Calculated properties

| Compound | Case | Functional | Remark | Infrared intensity (per cell, field normal to the surface) [km/mol] |
|---|---|---|---|---|
| otherwise H-covered Si(111) | band of the symmetric Si-H stretch of SiH2 bonded to Cl and Si (one mode per cell) at the reacting site after the step SiH2Cl2(g) → SiH2Cl* + Cl* (at two neighbouring top atoms (bare Si and bare Si)), 1.2 nm² cell | rev-vdW-DF2 | not checked against measurements; the product may have lower forms | 5.3 |